Calculated properties

compound & system & method & carbon-13 contact hyperfine coupling [MHz] & axial component b of the carbon-13 hyperfine tensor (A∥ = a + 2b) [MHz] & spin density integrated over the atom's Voronoi cell [electrons] & integrated s spin density inside the atomic PAW sphere [electrons] & l = 1 component of the spin population in the atom's PAW sphere [electrons] \\
\hline
4H-SiC & Cd_Si, 4H polytype, charge -1, spin 1/2, on the hexagonal site of Si, about C1 symmetry, nucleus: C with 4 Si at 1.87 to 1.89 Å, 2.87 Å from the atom with the most spin, mean of 2 alike & HSE06 & 9.91 & 3.72 & 0.033 & 0.002 & 0.019 \\